Crystal  System  Functional  Remark  Result
hexagonal WS2 (2H, P63/mmc) with 6.25% Sb occupancy of the S site (2.3×10²¹ Sb atoms/cm³)  bulk layered compound, periodic impurities in the neutral charge state, lattice vectors from r2SCAN+rVV10 before doping, SOC off  r2SCAN on r2SCAN+rVV10 geometries  not checked against measurements; its carriers are neither clearly free nor bound  total magnetic moment per dopant 0.57 Bohr magnetons; atom-resolved magnetic moment M(Sb) 0.13 Bohr magnetons; magnetization on the sites adjacent to Sb 0.16 Bohr magnetons
cubic SiC (3C, F-43m) with 3.12% of the carbon atoms replaced by beryllium (1.5×10²¹ cm⁻³)  periodic dopant array, charge state q = 0, cell fixed to the undoped r2SCAN lattice, local symmetry -42m, no SOC  TASK on r2SCAN geometries  not checked against measurements; another form is close in energy, and other methods may prefer it  total magnetic moment per dopant 2 Bohr magnetons; atom-resolved magnetic moment M(Be) 0.44 Bohr magnetons; magnetization on the sites adjacent to Be 0.41 Bohr magnetons
Cu-doped ZnSe (F-43m, 6.9×10²⁰ cm⁻³, 3.12% of Zn sites substituted)  periodically repeated neutral dopants, lattice constants fixed at the undoped r2SCAN values, no SOC  LAK on r2SCAN geometries  not checked against measurements; its carriers are neither clearly free nor bound  total magnetic moment per dopant 0.98 Bohr magnetons; atom-resolved magnetic moment M(Cu) 0.30 Bohr magnetons; magnetization on the sites adjacent to Cu 0.24 Bohr magnetons
In-doped CdTe (F-43m, 9.0×10²⁰ cm⁻³, 6.25% of Cd sites substituted)  periodic dopant array, charge state q = 0, cell fixed to the undoped r2SCAN+rVV10 lattice, no SOC  r2SCAN  not checked against measurements; its carriers are neither clearly free nor bound  total magnetic moment per dopant 0.81 Bohr magnetons; atom-resolved magnetic moment M(In) 0.21 Bohr magnetons; magnetization on the sites adjacent to In 0.33 Bohr magnetons